{"formula": "NH2/NH-terminated β-Si3N4(0001) with 6.0 NH2 nm⁻² and 6.0 NH nm⁻²", "case": "C atom (in C9H17N2Zr; bonded to 3 H and N; one of 4 alike) of the adsorbed product of the step N-H* + ZrCp(NMe2)3 → N-Zr(C5H5)(NMe2)2* + HNMe2, adsorbed at an areal density of 0.67/nm²", "xc": "r2SCAN ΔSCF on r2SCAN+rVV10 geometries", "remark": "not checked against measurements; the product may have lower forms", "C 1s core-level shift (CLS) referenced to C with 3 H and one N as bonded neighbors in an isolated ZrCp(NMe2)3 molecule [eV]": -1.12, "initial-state part of the C 1s shift (relative to C bonded to 3 H and N in gaseous ZrCp(NMe2)3) [eV]": -0.23, "final-state (screening) part of the C 1s shift (relative to C bonded to 3 H and N in gaseous ZrCp(NMe2)3) [eV]": -0.89}
{"formula": "α-cristobalite SiO2(101) with 4.9 Q³ silanols/nm²", "case": "C atom (in C8H22HfN3; bonded to 3 H and C; one of 4 alike) of the adsorbed product of the step O-Hf(NEt2)3* + NH3 → O-Hf(NH2)(NEt2)2* + HNEt2 (earlier: Hf(NEt2)4 binds at O-H and loses NEt2 as HNEt2), adsorbed at an areal density of 0.61/nm²", "xc": "r2SCAN ΔSCF on r2SCAN+rVV10 geometries", "remark": "not checked against measurements; the product may have lower forms", "core-level C 1s binding-energy shift (relative to C bonded to 3 H and C in gaseous Hf(NEt2)4) [eV]": -0.04, "initial-state part of the C 1s shift (relative to C bonded to 3 H and C in gaseous Hf(NEt2)4) [eV]": 0.48, "final-state (screening) part of the C 1s shift (relative to C bonded to 3 H and C in gaseous Hf(NEt2)4) [eV]": -0.52}
{"formula": "RuAl(110) (clean surface)", "case": "C atom (in C4F3; bonded to F and 2 C, and to Ru of the surface) of reacted hexafluorobutadiene (split into 3 × F (on Al and Ru) and C4F3 (on Al and Ru)), adsorbed at an areal density of 1.00/nm²", "xc": "r2SCAN ΔSCF on r2SCAN+rVV10 geometries", "remark": "not checked against measurements; other products may be lower", "core-level C 1s binding-energy shift (relative to C bonded to 2 C and F in gaseous C4F6, after adding the adsorbate-free surface's work function) [eV]": -3.06, "initial-state part of the C 1s shift (relative to C bonded to 2 C and F in gaseous C4F6, after adding the adsorbate-free surface's work function) [eV]": 0.42, "final-state (screening) part of the C 1s shift (relative to C bonded to 2 C and F in gaseous C4F6, after adding the adsorbate-free surface's work function) [eV]": -3.48}
{"formula": "bare Co(0001) surface", "case": "C atom (in C6H5S; bonded to H and 2 C, and to Co of the surface; C-C 1.43 to 1.44 Å, C-surface Co 2.32 Å; one of 2 alike) of reacted PhSH (split into C6H5S (on Co) and H (on Co)), adsorbed at an areal density of 1.19/nm²", "xc": "PBEsol ΔSCF on r2SCAN+rVV10 geometries", "remark": "not checked against measurements; other products may be lower", "core-level C 1s binding-energy shift (relative to C bonded to H and 2 C in gaseous PhSH, 1.39 and 1.40 Å from its heavy neighbours, after adding the adsorbate-free surface's work function) [eV]": -0.54}
{"formula": "hydroxylated wurtzite ZnO(0001) with a bridging OH density of 5.6 × 10¹⁴ cm⁻²", "case": "C atom (in C2H6In; bonded to 3 H and In; one of 2 alike) of the adsorbed product of the step O-H* + InMe3 → O-InMe2* + CH4, adsorbed at an areal density of 0.92/nm²", "xc": "PBEsol ΔSCF on r2SCAN+rVV10 geometries", "remark": "not checked against measurements; the slab has an unscreened polarization field; the product may have lower forms", "C 1s XPS chemical shift vs. gas-phase In(CH3)3 (C bonded to 3 H and In) [eV]": -2.30}
{"formula": "Si(100)-(2×1), with one OH and one H on each dimer, and every OH on the same side of the row", "case": "C atom (in a molecule with no bond to the surface; bonded to H and 2 O) of intact adsorbed HCOOH, coverage 0.85 per nm²", "xc": "PBEsol ΔSCF on r2SCAN+rVV10 geometries", "remark": "not checked against measurements; at best metastable, as a reacted form is lower; less sure, as electrons probably drifted into a level that the hole pulls down; a charge-transfer final state, so the main line may lie higher", "C 1s binding energy shift vs. gaseous HCOOH (reference C bonded to H and 2 O) [eV]": -2.97}
{"formula": "Ru(0001)-(1×1)-H with H in all fcc hollows", "case": "C atom (in C4H10AlO; bonded to H, O and 2 C) of reacted AlMe2(OiPr) (split into C4H10AlO (on Ru) and CH4 (with H from the slab, with no bond to the surface)), adsorbed at an areal density of 0.99/nm²", "xc": "RPBE ΔSCF on r2SCAN+rVV10 geometries", "remark": "not checked against measurements; other products may be lower", "core-level C 1s binding-energy shift (relative to C bonded to H, O and 2 C in gaseous AlMe2(OiPr), after adding the adsorbate-free surface's work function) [eV]": -1.01}
{"formula": "4H-SiC", "case": "complex of Al on the Si site and a missing C atom (Al_{Si}–V_{C}), 4H polytype, charge +1, on the C site with 4 Si at 1.89 Å and the Si site with 4 C at 1.88 to 1.89 Å, atom: C with 3 Si at 1.84 to 1.88 Å and 1 Al at 1.93 Å, 1.9 Å from the defect", "xc": "r2SCAN ΔSCF", "remark": "such values missed their lab check", "C 1s XPS chemical shift vs. the equivalent site in the defect-free crystal [eV]": -0.17, "C 1s core-level shift with respect to the site-averaged pristine bulk value [eV]": -0.19, "initial-state component of the carbon 1s XPS chemical shift, referenced to the same crystallographic site in the defect-free host [eV]": -0.12, "screening contribution to the C 1s binding-energy shift with respect to the corresponding site in the pristine crystal [eV]": -0.05}
{"formula": "TiN(100) (clean surface)", "case": "C atom (bonded to 2 H and 2 C; 2.9 Å above the adsorbate-free surface's top heavy atom) of intact adsorbed butanal, adsorbed at an areal density of 0.86/nm²", "xc": "r2SCAN ΔSCF on r2SCAN+rVV10 geometries", "remark": "not checked against measurements; the hole is probably overscreened in this small cell", "core-level C 1s binding-energy shift (relative to C bonded to 2 H and 2 C in gaseous butanal, 1.52 and 1.52 Å from its heavy neighbours, after adding the adsorbate-free surface's work function) [eV]": -2.59, "final-state (screening) part of the C 1s shift (relative to C bonded to 2 H and 2 C in gaseous butanal, 1.52 and 1.52 Å from its heavy neighbours, after adding the adsorbate-free surface's work function) [eV]": -2.19}
{"formula": "clean α-Al2O3(0001)", "case": "C atom (in C4H12NSi; bonded to 3 H and Si; one of 2 alike) of reacted SiMe2(NMe2)2 (split into C4H12NSi (on Al and O) and C2H6N (on Al)), adsorbed at an areal density of 0.73/nm²", "xc": "HSE06 ΔSCF on r2SCAN+rVV10 geometries", "remark": "not checked against measurements; other products may be lower", "ΔBE(C 1s) relative to C bonded to 3 H and 1 Si in Me2Si(NMe2)2(g) [eV]": -0.53}
{"formula": "HfO2(-111) (monoclinic, clean surface)", "case": "C atom (in C4H12NSi; bonded to 3 H and C; one of 3 alike) of reacted SiH2(NHtBu)2 (split into C4H12NSi (on Hf and O) and C4H10N (on Hf)), adsorbed at an areal density of 0.76/nm²", "xc": "HSE06 ΔSCF on r2SCAN+rVV10 geometries", "remark": "not checked against measurements; other products may be lower", "core-level C 1s binding-energy shift (relative to C bonded to 3 H and C in gaseous SiH2(NHtBu)2) [eV]": 0.32}
{"formula": "Mo(110), with half a layer of O in threefold hollows (2×1)", "case": "C atom (in C6H8Ru; bonded to H, 2 C and Ru; one of 4 alike) of reacted (benzene)(1,3-cyclohexadiene)ruthenium (split into C6H8Ru (on Mo and O) and C6H6 (with no bond to the surface)), coverage 0.89 per nm²", "xc": "PBEsol ΔSCF on r2SCAN+rVV10 geometries", "remark": "not checked against measurements; other products may be lower", "core-level C 1s binding-energy shift (relative to C bonded to H, 2 C and Ru in gaseous Ru(C6H6)(chd), 1.42, 1.43 and 2.13 Å from its heavy neighbours, after adding the adsorbate-free surface's work function) [eV]": -0.33}
{"formula": "bare amorphous InGaZnO4", "case": "C atom (bonded to O and Co; C-O 1.14 Å, C-Co 1.76 Å; one of 5 alike) of intact adsorbed dicobalt hexacarbonyl tert-butylacetylene, coverage 0.86 per nm²", "xc": "PBEsol ΔSCF on r2SCAN+rVV10 geometries", "remark": "not checked against measurements; one small patch, and a learned potential made the glass; less sure, as electrons probably drifted into a level that the hole pulls down", "core-level C 1s binding-energy shift (relative to C bonded to O and Co in gaseous CCTBA) [eV]": -0.23}
{"formula": "bare W(110) surface", "case": "C atom (in C3H9Si; bonded to 3 H and Si) of reacted SiMe3Cl (split into C3H9Si (on W) and Cl (on W)), adsorbed at an areal density of 0.88/nm²", "xc": "RPBE ΔSCF on r2SCAN+rVV10 geometries", "remark": "not checked against measurements; other products may be lower", "C 1s core-level shift (CLS) referenced to C with 3 H and one Si as neighbors in the free chlorotrimethylsilane molecule, with the adsorbate-free substrate's work function added [eV]": -1.62}
{"formula": "cubic diamond (C)", "case": "complex of As at a substitutional site and a native C interstitial (As_{C}–C_{i}), charge -1, atom: C with 3 C at 1.33 to 1.38 Å, part of the defect", "xc": "r2SCAN ΔSCF", "remark": "such values missed their lab check", "EB(C 1s) − EB(C 1s, perfect crystal) [eV]": -6.31, "initial-state contribution to the C 1s core-level shift relative to the perfect crystal [eV]": -5.98, "final-state relaxation contribution to the C 1s BE shift from the perfect-lattice value [eV]": -0.33}
{"formula": "(2×2)-O_fcc/Ir(111) at θ_O = 0.25", "case": "C atom (bonded to 3 H and N; C-N 1.36 Å; one of 2 alike) of intact adsorbed HfCp(NMe2)3, adsorbed at an areal density of 0.98/nm²", "xc": "r2SCAN ΔSCF on r2SCAN+rVV10 geometries", "remark": "not checked against measurements", "C 1s core-level shift relative to C bonded to 3 H and N in gas-phase HfCp(NMe2)3, with the work function of the adsorbate-free surface added [eV]": -0.49, "initial-state part of the C 1s shift (relative to C bonded to 3 H and N in gaseous HfCp(NMe2)3, after adding the adsorbate-free surface's work function) [eV]": 2.54, "final-state (screening) part of the C 1s shift (relative to C bonded to 3 H and N in gaseous HfCp(NMe2)3, after adding the adsorbate-free surface's work function) [eV]": -3.03}
{"formula": "bare monoclinic ZrO2(-111)", "case": "C atom (in C4F4; bonded to F and C, and to O of the surface) of reacted hexafluorobutadiene (split into C4F4 (on O and Zr) and 2 × F (on Zr)), coverage 0.75 per nm²", "xc": "HSE06 ΔSCF on r2SCAN+rVV10 geometries", "remark": "not checked against measurements; other products may be lower; less sure, as electrons probably drifted into a level that the hole pulls down", "C 1s XPS chemical shift referenced to the C atom bonded to C and 2 F in the free C4F6 molecule [eV]": -0.77}
{"formula": "clean (100) surface of germanium with p(2×2) ordering of buckled dimers", "case": "C atom (in C9H24HfN3; bonded to 2 H, N and C; one of 3 alike) of the adsorbed product of the step Hf(NEtMe)4 → Hf(NEtMe)3* + NEtMe*, adsorbed at an areal density of 0.78/nm²", "xc": "HSE06 ΔSCF on r2SCAN+rVV10 geometries", "remark": "not checked against measurements; the product may have lower forms", "C 1s binding energy shift relative to C bonded to 2 H, N and C in gas-phase Hf(NEtMe)4 [eV]": -0.08}
{"formula": "NiAl(110) (clean surface)", "case": "C atom (bonded to 3 H and N; C-N 1.48 Å; one of 5 alike) of intact adsorbed Al(NMe2)3, adsorbed at an areal density of 1.08/nm²", "xc": "PBEsol ΔSCF on r2SCAN+rVV10 geometries", "remark": "not checked against measurements", "core-level C 1s binding-energy shift (relative to C bonded to 3 H and N in gaseous Al(NMe2)3, after adding the adsorbate-free surface's work function) [eV]": -0.87}
{"formula": "heterostructure of SiO2 on 4H-SiC with (11-20) substrate orientation", "case": "C atom (bonded to 4 Si at 1.85 to 2.12 Å; 3.0 Å from the defect's centre; 5.2 Å into the 4H-SiC from the interface) at a C vacancy (charge -2; 3.8 Å into the 4H-SiC from the interface) in a stack", "xc": "r2SCAN ΔSCF on HSE06 geometries", "remark": "atoms' shifts narrowly missed their lab check; one small model of the interface", "C 1s chemical shift relative to the same atom in the absence of the defect [eV]": -1.40}
{"formula": "bare Cu(111) surface", "case": "C atom (in C2H5; bonded to 2 H and C, and to 3 Cu of the surface) of reacted ZnEt2 (split into C2H5Zn (on Cu) and C2H5 (on Cu)), adsorbed at an areal density of 0.67/nm²", "xc": "RPBE ΔSCF on r2SCAN+rVV10 geometries", "remark": "not checked against measurements; other products may be lower", "core-level C 1s binding-energy shift (relative to C bonded to 2 H, C and Zn in gaseous ZnEt2, after adding the adsorbate-free surface's work function) [eV]": -1.06}